Simulation summary

Task: estimate the PET-OMat-S (machine-learned potential) result for SrPdPt in Imma, no. 74.
Answer: bulk modulus 95 GPa

Q: What does DFT (PBEsol) give for a free-standing 2D crystal of In5GaTe5Se?
A: The formation energy is -0.29 eV/atom.

Q: What does r²SCAN+SOC give for the (110) surface of Li2AuGa in F-43m (10.9 Å film)?
A: The density of states within about 0.2 eV of the Fermi level is 0.334 states/eV per atom.

Task: estimate the DFT (r2SCAN) result for hexagonal ZnS.
Answer: calculated band gap 2.86 eV
As measured, it has a band gap of 3.91 eV (2H, 2 K, gap at Gamma).

Task: estimate the DFT (PBE) result for a neutral missing In atom (site 1 of 3) in In3GaAl2N6 in Cm, no. 8 (36-site supercell).
Answer: mean outward shift of the defect site's first shell of neighbours 0.109 Å and largest shift of a host atom 0.214 Å

Task: estimate the PBE+D3(BJ) result for the AgCuIn2S4(100) surface in I-4, no. 82 (thickness t = 5.6 Å).
Answer: ionization energy 4.97 eV

Task: estimate the DFT (PBEsol) result for Si substituting for P in B2NP in P3m1, no. 156 (1 of 9 replaced).
Answer: lattice constant a 2.863 Å, lattice constant c 4.891 Å, mean distance from the doped site to its 4 nearest neighbours 1.927 Å and change in volume per atom -0.143 %

Q: What does DFT (PBEsol) give for a free-standing 2D crystal of NbHfSe2Te2 in P2/m, no. 10 (1-layer)?
A: The density of states within about 0.2 eV of the Fermi level is 0.545 states/eV per atom.

Task: estimate the DFT (PBE) result for the TaNbW2(001) surface in C2/c, no. 15 (thickness t = 4.6 Å).
Answer: density of states within about 0.2 eV of the Fermi level 1.310 states/eV per atom

Q: What does RPBE give for the Nb4AlTe8(001) surface in F-43m, no. 216 (thickness t = 16.9 Å)?
A: The density of states within about 0.2 eV of the Fermi level is 0.529 states/eV per atom.

Task: estimate the DFT (r2SCAN) result for a neutral Ni vacancy (6-fold site) in ZrNi5 in F-43m (24-atom cell).
Answer: net spin moment of the cell 5.901 μB and largest spin moment on one atom 0.629 μB

Task: estimate the DFT (PBEsol) result for As substituting for Si in Mo6AlSi in Pm-3 (1 in 4).
Answer: density of states within about 0.4 eV of the Fermi level 0.489 states/eV per atom

Q: What does DFT (r2SCAN) give for a neutral Zn vacancy (site 2 of 3) in MgZn5O6 in R3 (24-atom cell, from the pure elements)?
A: The formation energy is 6.29 eV.

Task: estimate the DFT (PBEsol) result for Zn substituting for Co in Fe5Co2 in Fmmm (25% Zn).
Answer: density of states within about 0.4 eV of the Fermi level 0.933 states/eV per atom, spin polarisation near the Fermi level -21.62 %, net spin moment of the cell 29.08 μB and largest spin moment on one atom 2.579 μB

Q: What does MACE-MPA-0+D3(BJ) (machine-learned potential) give for HfSnO4 in I41/amd?
A: The volume is 13.2 Å³/atom.

Q: What does PBE+D3(BJ) give for InAlO3 in C2/m, no. 12?
A: The calculated band gap is 2.63 eV.

Q: What does DFT (PBEsol) give for CdPbSSe in R3m, no. 160?
A: The lattice constant a is 4.067 Å, the lattice constant c is 19.89 Å, the density is 7.528 g/cm³, the mean distance to the nearest neighbour is 2.809 Å and the shortest distance between two atoms is 2.722 Å.

Task: estimate the DFT (PBEsol) result for Ge substituting for As in Nb3As in Pm-3n, no. 223 (25% Ge-doped).
Answer: density of states within about 0.4 eV of the Fermi level 0.821 states/eV per atom

Task: estimate the r²SCAN+D4 result for Ga2SeS in P-6m2.
Answer: formation energy -0.74 eV/atom

Q: What does hybrid DFT (HSE06) give for a (11-20) film of NaBiS2 (about 8 Å thick ({110} on the underlying cubic axes))?
A: The ionization energy is 5.23 eV.

Q: What does rSCAN give for SiGe3 in P-4m2, no. 115?
A: The calculated band gap is 0.55 eV.

Task: estimate the DFT (LDA) result for AlIn2GaAs3P in Cm (remark: doubtful: it includes the strain energy of another functional's geometry).
Answer: energy of mixing from AlIn2GaAs4 and AlIn2GaP4 in the P-42m structure 4.182 meV/atom

Q: What does DFT (PBEsol) give for the PdInSn2(11-20) surface in P-3m1, no. 164 (thickness t = 6.7 Å)?
A: The density of states within about 0.2 eV of the Fermi level is 0.536 states/eV per atom.

Q: What does DFT (PBEsol) give for the Mg3SSeTe(11-20) surface in P3m1, no. 156 (thickness t = 6.4 Å)?
A: The ionization energy is 5.69 eV.